Simulation summary

Compound  Case  Functional  Remark  Result
wurtzite AlN  Hf at the Al position adjacent to Li at the Al position (HfAl–LiAl), charge 0, spin 1/2, about C1 symmetry, nucleus: Al with 4 N at 1.87 to 1.91 Å, 1.91 Å from the atom with the most spin  HSE06  the isotropic part lacks core polarization  smallest-magnitude principal value of the ²⁷Al hyperfine tensor -21.5 MHz; principal ²⁷Al hyperfine coupling of second-largest magnitude -25.2 MHz; largest-magnitude principal component of A(²⁷Al) -25.9 MHz
interstitial O near the interface of HfO2/SiO2 on Si(001)  0.1 Å into the amorphous SiO2 from interface 2, the first interface of SiO2 with HfO2, bonded to 1 Hf + 1 O + 1 Si at charge 0, bonded to 1 Hf + 1 Si at charge -2, Fermi level at the VBM of Si, against O2 molecules  HISS  one site in one model; the defect moves or rebonds away from this site; its depth differs with its charge; not checked against measurements  E^f (q = -2) -1.62 eV
TiN(001)/a-Ta2O5/TiN(001) stack with 5.2 extra O atoms per nm²  Ta atom (bonded to 6 O at 1.87 to 2.18 Å; bonded to the added O; 3.2 Å into the amorphous Ta2O5 from the electrode's outer plane) at interstitial O (1.8 Å into the amorphous Ta2O5 from the electrode's outer plane) in a stack  r2SCAN ΔSCF  atoms' shifts narrowly missed their lab check; one small model of the interface; includes a wider rearrangement of the stack; without the defect, a final state screened by an electron from the metal, up to 1 eV under the poorly screened one; a final state screened by an electron from the metal, up to 1 eV under the poorly screened one  E_B(Ta 4f, with defect) − E_B(Ta 4f, same atom without defect) -0.01 eV
initially bare rutile TiO2(110), after replacing 2.6 O per nm² by S  1.15 nm² cell  r2SCAN+rVV10  sensitive to the slab's thickness  vacuum potential energy step change from the unmodified surface, relative to the deep-slab potential 0.29 eV
Y-doped polar orthorhombic HfO2 (Pca2₁) with Y on 6.25% of cation sites and charge-compensating vacancies on 1.56% of O sites  (001) film at 0% biaxial strain, one quasi-random Hf30Y2O63 cell, uniform polarization reversal with the polar and spacer layers swapping roles  r²SCAN  not checked against measurements  energy of the polarization-reversed state with respect to the starting state, for a fixed dopant arrangement 16.5 meV per formula unit; P_s along c (ΔP/2) 47.1 μC cm⁻²
isolated Ir adatom on Pd(100)  -  transition-state theory on PBEsol  the same calculation in r2SCAN+rVV10 missed its lab check on barriers; the prefactor is assumed, and may be tenfold off  adatom-surface atom exchange rate per path at 25 °C 3.7e+06 s⁻¹; adatom-surface atom exchange rate per path at 100 °C 5.5e+07 s⁻¹; adatom-surface atom exchange rate per path at 250 °C 1.2e+09 s⁻¹; adatom-surface atom exchange rate per path at 400 °C 6.7e+09 s⁻¹
rutile O2Sn  Zn at the Sn position (ZnSn), charge +1, spin 3/2, about Cs symmetry, nucleus: O with 2 Sn at 2.15 to 2.16 Å and 1 Zn at 2.36 Å, with the most spin, mean of 2 alike  r2SCAN on HSE06 geometries  a lower, rearranged state exists; in a test radical the isotropic part was over 25% off the all-electron value  isotropic ¹⁷O HFCC -32.9 MHz; ¹⁷O anisotropic hfi parameter (A∥ − a)/2 -41.7 MHz
oxygen vacancy (V_O) close to the interface of SnO(001) with amorphous Al2O3  2.7 Å into the SnO from interface 1, total charge 0, reaction: the O vacancy + H2 → 2 H on its cations  RPBE + transition-state theory with a kT/h prefactor  one path at one site in one model; not checked against measurements  log10(k_f/s⁻¹) with zero-point energy correction at 125 °C 0.8; log10(k_f/s⁻¹) with zero-point energy correction at 400 °C 6.0; log10 k_r (s⁻¹, ZPE-corrected, T = 125 °C) 3.1; log10 k_r (s⁻¹, ZPE-corrected, T = 400 °C) 7.4
(2×1)-reconstructed Si(100) surface with one Si–OH and one Si–H per dimer, all Si–OH on the same side of the row  Si atom (in F2Si; bonded to 2 F, and to O and Si of the surface) of reacted SiF2 (turned into F2HOSi (with OH from the slab, on Si)), coverage 0.85 per nm²  HSE06 ΔSCF on r2SCAN+rVV10 geometries  its lab check passed, but had no case like this; the surface is metastable, as it has a lower form; other products may be lower  Si 2p3/2 core ionization energy (relative to the vacuum level of the surface with no adsorbate, calibrated using one experimental peak) 106.85 eV; Si 2p3/2 BE shift from the substrate signal 3.17 eV
the aqueous cleavage of the Si-O bond of Si(CH3)3-OSi(OH)3 (a cluster model of a silylated oxide or low-k film) by water (helped by H3PO4)  3 further explicit waters, etchant at 1 mol/L, direct path with no adduct  ωB97M-V/SMD//B3LYP-D4  this method missed its lab check  E_el(reactant complex) − E_el(separated reactants) -42.5 kJ/mol
bare Pt(111)  reaction AlMe2* → AlMe* + Me* (further dissociation; following AlMe3 → AlMe2* + Me*; the grafted Al is bonded to three Pt of the surface), 1.07 nm² cell  rev-vdW-DF2//r2SCAN+rVV10  not checked against measurements; a ligand had already left the adsorbed group, unlike in the equation; its electronic state is in doubt; the initial surface has a lower form; the starting fragment isn't quite the equation's; the starting surface has a lower form  energy change of the reaction 0.61 eV; reaction energy into the product at the optimal site identified 0.17 eV
intermediate 2 of the F⁻-induced Ge-O bond cleavage of Ge(OH)-OGeOH, a cluster model of GeO, in water  3 further explicit waters, etchant at 1 mol/L, associative path; at this point: adduct  ωB97M-V/SMD//B3LYP-D4  -  WBI(Ge–O_leaving) 0.71; IAO-derived charge of the germanium center 0.78 e; IAO partial charge of the leaving oxygen atom -0.93 e